First-principles data

- orthorhombic La₃YSb₄ (space group Cmmm): HISS mean density of states in a window of roughly ±0.4 eV centred on EF 0.070 states/eV per atom
- tetragonal Hf₇NbRh₂Zn₂ (space group I4/mmm), dopants on mutually distant sites: GAM mean density of states in a window of roughly ±0.4 eV centred on EF 0.662 states/eV per atom
- InSb₂Se, neutral Se-on-In antisite defect in a sheet, 36 atoms per supercell: r²SCAN mean density of states in a window of roughly ±0.4 eV centred on EF 0.368 states/eV per atom
- Co3TlInO8 (space group Cm): OFR2 mean density of states in a window of roughly ±0.4 eV centred on EF 0.608 states/eV per atom, spin polarization near the Fermi level -31.49 %, largest on-site spin moment 0.322 Bohr magnetons
- Sr2PtPd3Si4 (space group C222): vdW-DF-cx mean density of states in a window of roughly ±0.4 eV centred on EF 0.474 states/eV per atom
- trigonal Ru₃RhPt₂ (space group P3m1), neutral missing Pt atom (next to 9 Pt and 3 Ru), 54 atoms per supercell: r²SCAN mean density of states in a window of roughly ±0.4 eV centred on EF 1.006 states/eV per atom
- tetragonal PtPdSi (space group P4/nmm), neutral missing Pd atom, 24 atoms per supercell: r²SCAN mean density of states in a window of roughly ±0.4 eV centred on EF 0.214 states/eV per atom
- tetragonal LaSc₃Zn₄ (space group P4/mmm), Hf replacing Sc (site 2 of 3), 1 in every 12 substituted: MS-B86bl mean density of states in a window of roughly ±0.4 eV centred on EF 0.866 states/eV per atom
- Zr5TiN6 (space group P-3m1), neutral N vacancy (site 1 of 3), 36-atom cell: HSE06 mean density of states in a window of roughly ±0.4 eV centred on EF 0.307 states/eV per atom
- trigonal Ta₂NbWC₂ (space group P3m1), neutral missing Ta atom (site 1 of 2), 24 atoms per supercell: r2SCAN+rVV10 mean density of states in a window of roughly ±0.4 eV centred on EF 0.354 states/eV per atom
- V8GaC4 (space group P-1): r2SCAN+D3(BJ)-ATM mean density of states in a window of roughly ±0.4 eV centred on EF 0.645 states/eV per atom
- monoclinic Al₂B₄SbAs₅ (space group Cm): vdW-DF-C09 mean density of states in a window of roughly ±0.4 eV centred on EF 0.158 states/eV per atom
- tetragonal Hf₂CrIn (space group P4/mmm), Cd replacing In, 1 in every 8 substituted: OFR2 mean density of states in a window of roughly ±0.4 eV centred on EF 0.735 states/eV per atom
- orthorhombic Rb₂TiF₅ (space group Immm): GAM mean density of states in a window of roughly ±0.4 eV centred on EF 0.379 states/eV per atom, spin polarization near the Fermi level 99.91 %, largest on-site spin moment 0.932 Bohr magnetons
- Co5Si3 (space group P63/mcm), neutral Co vacancy (15-fold site), 32-atom cell: PBEsol mean density of states in a window of roughly ±0.4 eV centred on EF 0.902 states/eV per atom, spin polarization near the Fermi level -37.20 %, net spin magnetic moment per cell 9.289 Bohr magnetons, largest on-site spin moment 0.798 Bohr magnetons
- cubic K₂VBr₆ (space group Fm3̄m), neutral missing vanadium atom, 36 atoms per supercell: LDA mean density of states in a window of roughly ±0.4 eV centred on EF 0.927 states/eV per atom, spin polarization near the Fermi level 21.75 %, net spin magnetic moment per cell 2.018 Bohr magnetons, largest on-site spin moment 0.532 Bohr magnetons
- trigonal Zn₂ScAs₂ (space group P3̄m1): r²SCAN mean density of states in a window of roughly ±0.4 eV centred on EF 0.416 states/eV per atom
- V-phase Sc₂AlSi₂, neutral missing Si atom, 30 atoms per supercell: HSEsol mean density of states in a window of roughly ±0.4 eV centred on EF 0.345 states/eV per atom
- trigonal Ti₃CAsN (space group P3̄m1), S replacing N, 1 in every 8 substituted: rev-vdW-DF2 mean density of states in a window of roughly ±0.4 eV centred on EF 0.431 states/eV per atom
- tetragonal RuIn₂ (space group P4/mmm), Mg replacing In, 1 in every 16 substituted: r²SCAN mean density of states in a window of roughly ±0.4 eV centred on EF 0.449 states/eV per atom
- Ba2Pt6GaGe (space group R-3m): HSE06 mean density of states in a window of roughly ±0.4 eV centred on EF 0.325 states/eV per atom
- tetragonal ZrIrRhIn (space group I4̄m2), neutral Rh-on-Zr antisite defect, 32 atoms per supercell: HSE06 mean density of states in a window of roughly ±0.4 eV centred on EF 0.254 states/eV per atom
- HfNi2As2 (space group P-3m1), Cu substituting for Ni, 1 in 12: LDA mean density of states in a window of roughly ±0.4 eV centred on EF 0.593 states/eV per atom
- Al2Mo5 (space group R-3m): r2SCAN+D3(BJ) mean density of states in a window of roughly ±0.4 eV centred on EF 0.768 states/eV per atom